Computed values

At the transition-state theory on rev-vdW-DF2//r²SCAN+rVV10 level, the reaction N-H* + HfCp(NMe2)3 → N-Hf(C5H5)(NMe2)2* + HNMe2 (HfCp(NMe2)3 = (cyclopentadienyl)tris(dimethylamido)hafnium) at a full inhibitor layer of 2,2,6,6-tetramethyl-3,5-heptanedione (enol) (bound by Hthd + NH2* → C11H19O2* + NH3; 1.7 per nm²) on a-Si₃N₄ with an areal density of 4.3 per nm² for NH₂ and 4.3 per nm² for NH (1.16 nm² cell, gas at 10 Pa) (remark: not checked against measurements; from a constrained structure, not a true saddle; its edge-sharing tetrahedra may be unusually reactive; one patch of a glass that a learned potential made; the slab has a lower form; with estimated vibrations) shows a Arrhenius activation energy of the reaction from the adsorbed state (250 °C) of 7.44 eV, a log10 of the rate constant of the reaction from the adsorbed state in s⁻¹ (250 °C) of -60.7 and a log10 of the reaction probability per collision (250 °C) of -74.4.
According to PBEsol on r²SCAN geometries, cobalt replacing aluminum (CoAl) in cubic NiAl (nickel monoaluminide) (Pm-3m) (remark: not checked against measurements) has a solution energy (against bulk Co and bulk Al) of 1.78 eV.
According to rev-vdW-DF2//r²SCAN+rVV10, the reaction MoO2Cl2 → MoO2Cl* + Cl* at a full inhibitor layer of 1,2,4-triazole (bound by triazole → C2H3N3*; 2.6 per nm²) on clean (110) surface of molybdenum (1.54 nm² cell) (remark: not checked against measurements) has a transition-state energy (relative to the separated reactants) of -1.17 eV, an activation barrier (from the adsorbed state) of 1.29 eV and a reaction energy (from the separated reactants to the adsorbed products) of -2.65 eV.
At the r²SCAN+rVV10 on rescaled rev-vdW-DF2 geometries level, the Sb_Ni defect 0.5 Å beneath the Ni/Si-terminated (111) surface of NiSi (axes b < a < c) (remark: the same calculation in rev-vdW-DF2 missed its lab check on pure metals; a host atom moved far off its site; metastable, as the impurity lies lower away from the site) shows a substitution energy (Sb taken from gaseous SbH3 minus 3/2 H2, Ni returned to ferromagnetic solid Ni) of -0.45 eV.